First-principles data

lanthanum solute at the Σ3[1-10](112) symmetrical tilt grain boundary in body-centered cubic molybdenum (one solute atom per 0.73 nm²) was studied in DFT-r2SCAN (remark: this method missed its lab check), where its segregation energy at the most stable site, relative to a substitutional site in bulk Mo (negative = favorable segregation) equals -0.53 eV.